When LiTcO₄ in #2 is calculated with DFT-HSE06, the computed smallest direct band-gap energy Eg,dir is 4.81 eV.
When NaMg₂AlTe₄ in #7 is calculated with DFT-HSE06, the computed smallest direct band-gap energy Eg,dir is 2.85 eV and the computed band gap with SOC is 2.63 eV.